## aqueous wet-etch step in which two HF together break the Si-Ge bond of the SiGe model SiH2(GeH3)-GeH3, 3 extra explicit H2O, [preassociated etchant] = 1 M, direct route, no adduct
LC-ωPBE-D3(BJ)/SMD//B3LYP-D4 results
remark: this method missed its lab check
Gibbs free energy of the reactant complex relative to the separated reactants at 25 °C: 27.7 kJ mol⁻¹
free energy of activation for Si–F bond formation with Si–Ge bond cleavage and 5 hydrogen transfers at 25 °C, measured from the isolated reactants: 123.8 kJ mol⁻¹
free energy of the product complex with respect to the isolated reactants at 25 °C: -23.3 kJ mol⁻¹

## Σ11 (332)[1-10] symmetric tilt grain boundary in diamond-cubic Ge
DFT (r2SCAN) results
remark: may depend on the cell's size
minimum Ge-Ge distance: 2.38 Å

## nitrided 4H-SiC/SiO2 stack with (0001) and (000-1) interfaces, interstitial H (charge -1; 2.5 Å into the 4H-SiC from the interface at the Si face (0001) of 4H-SiC; nearest its centre are H at 0.0 Å, Si at 1.7 Å and Si at 1.8 Å) in a stack
PBEsol on HSE06 geometries results
remark: atoms' shifts narrowly missed their lab check; one small model of the interface
defect-induced C 1s core-level binding energy shift (initial-state approximation, single atom at 2.3 Å from the defect centre, lower-valued of 2 groups there): -0.62 eV
change in C 1s binding energy on introducing the defect (initial-state model, single atom, higher in value of 2 kinds of site 2.3 Å from the defect centre): -0.53 eV
initial-state shift in the 2p binding energy of one silicon atom caused by the defect centered 3.5 Å away: -0.41 eV
initial-state contribution to the defect-induced Si 2p binding-energy shift ΔEB, averaged over 5 atoms at a distance of 3.6 Å from the defect center: -0.43 eV

## an O vacancy holding one H in amorphous InGaZnO4 of low density (5.53 g/cm³), mean over sites
HISS + transition-state theory with r2SCAN prefactors results
remark: a learned potential made the glass; not checked against measurements
log10 of the rate in Hz at 100 °C for the lowest-barrier hop that takes H off a metal and into a hydroxyl, charge +1: -4.3
log10 of the rate in Hz at 250 °C for the lowest-barrier hop that takes H off a metal and into a hydroxyl, charge +1: 0.7
log10 of the rate in Hz at 400 °C for the lowest-barrier hop that takes H off a metal and into a hydroxyl, charge +1: 3.5

## amorphous gallium-zinc oxide (5:1 Ga:Zn), Ga atom (bonded to 5 O at 1.87 to 1.99 Å), melt-quench model no. 2, without defects
HSE06 on r2SCAN geometries results
remark: such values missed their lab check; a learned potential made the glass
C_Q(⁷¹Ga): -14.3 MHz

## Pt(111) + 7.5 O/nm² (adsorbed on the bare surface), 0.80 nm² surface cell
r2SCAN+rVV10 results
remark: a rebuilt layer, which a real surface needn't reach; r2SCAN+rVV10's magnetism here may be an artefact
mean Bader charge of lifted surface Pt bonded to 4 O from the added atoms, before modification: -0.06 e
average Bader atomic charge after the modification, for lifted surface Pt bonded to 4 of the added O: 1.15 e
average length of the intact Pt–Pt back bonds before surface modification, for a lifted surface Pt that binds 4 added O: 2.776 Å
post-modification mean bond distance of intact back bonds to Pt for lifted surface Pt coordinated by 4 added O: 3.042 Å

## atomic N adsorbed on bare bixbyite In2O3(111), 0.56/nm² coverage
RPBE-D3//r2SCAN+rVV10 results
remark: not checked against measurements; the gap nearly closes, so it's sensitive to the cell and method; a bond of the surface opens
adsorption energy, negative when adsorption is favourable: -2.29 eV
adsorption energy referenced to half a gas-phase N2 molecule: 2.77 eV

## vapor-phase oxidative addition (OA) step CoCl2 + HCl → CoHCl3
ωB97X-D3(BJ) results
Co Hirshfeld charge (first reactant): 0.44 e
length of the chlorine–hydrogen bond that reacts in the second reactant: 1.28 Å
Mayer bond order in reactant 2 of the Cl–H bond involved in the reaction: 0.99
Hirshfeld charge at the Cl center of the second reactant: -0.13 e

## amorphous SiO2 with 4.1 OH per nm², reaction [C4H10O2Si]H* + HfCl4 → [C4H10O2Si]HfCl3* + HCl at a full inhibitor layer of butyltrihydroxysilane (bound by Si(nBu)(OH)3 + H* → SiC4H11O2* + H2O; 2.8 per nm²), less one molecule per cell,, 1.45 nm² cell, gas at 10 Pa
transition-state theory on ωB97M-V//r2SCAN+rVV10 results
remark: not checked against measurements; one patch of a glass that a learned potential made; the slab has a lower form; with estimated vibrations
log10 of the net rate per site in s⁻¹ at 150 °C, ignoring competing reactions: 3.6
log10 of the net rate per site in s⁻¹ at 250 °C, ignoring competing reactions: 4.1
log10 of the net rate per site in s⁻¹ at 350 °C, ignoring competing reactions: 4.1

## ion-pair production in the gas phase (e + AsH2Br → AsH2⁺ + Br⁻ + e)
PBE0-D3(BJ)//ωB97X-D3(BJ) results
remark: not checked against measurements
thermodynamic energy threshold E_thr at 0 K: 8.87 eV

## β-Si3N4 (space group P63/m, No. 176), O-O pair (O_i–O_i), charge 0, on the N site with 3 Si at 1.73 to 1.74 Å, atom: O with 2 Si at 1.58 to 1.83 Å, part of the defect
PBEsol ΔSCF on r2SCAN geometries results
remark: such values missed their lab check
O 1s XPS chemical shift vs. O on the N site (q = +1): -3.16 eV

## HBr adsorbed on the hydroxylated (-111) surface of monoclinic HfO2 carrying 2.3 terminal OH, 2.3 bridging OH and 2.3 H2O per nm², coverage 0.76 per nm², reacted: split into Br (on Hf) and H (on O), 1 Br-H bond opened
ωB97M-V//r2SCAN+rVV10 results
remark: not checked against measurements; other products may be lower
reactive chemisorption energy, gas-phase reference (negative = exothermic): -1.69 eV

## GaP, Ti at the Ga position, ground-state structure at each charge state q
DFT (r2SCAN) results
remark: not checked against measurements
relaxation volume ΔV_rel of the 0 charge state: 5.9 Å^3
lowest (most negative or least positive) strain derivative of the formation energy among defect orientations, (001) biaxial tension, q = 0: -49 meV/%
largest (most positive or least negative) strain derivative of the formation energy among defect orientations, (001) biaxial tension, q = 0: -13 meV/%
strain derivative of the defect formation energy for uniaxial stress along [110] (tensile strain positive), charge state 0, minimum over defect orientations: -24 meV/%
highest slope of formation energy vs. tensile strain among defect orientations, uniaxial stress along [110], charge 0: -6 meV/%

## hydrolytic Ge–O scission in aqueous acid (H3O⁺) of the Ge(OH)3-OSi(OH)3 cluster representing the oxide of SiGe, 3 extra explicit H2O, [etchant] = 1 M, associative pathway
ωB97M-V/C-PCM//B3LYP-D4 results
remark: this method missed its lab check; the change with temperature is unreliable; probably too high, as the hydronium must stay beside the bond
per-bond log10 TST rate (rate in s⁻¹) for 1 M etchant at T = 80 °C: 0.1
per-bond log10 TST rate (rate in s⁻¹) for 1 M etchant at T = 160 °C: 0.2

## H at the Σ5 (310)[001] symmetric tilt grain boundary in bcc Mo, interstitial, 1.27 solute atoms per nm²
LAK + Landauer transport results
remark: the same calculation in r2SCAN missed its lab check on pure metals' clean boundaries
change in specific resistance relative to the clean grain boundary: 0.027 fΩ m²
specific resistance: 0.730 fΩ m²
mean electron reflectivity: 46.3 %
area-normalised Landauer conductance, G/A: 0.6351 ×10¹⁵ S/m²

## the reaction CHNH* → CH* + NH* on Si-terminated Mo3Si(110)
r2SCAN+rVV10//rev-vdW-DF2 results
remark: the same calculation in rev-vdW-DF2 missed its lab check
activation barrier relative to the adsorbed reactant: 0.97 eV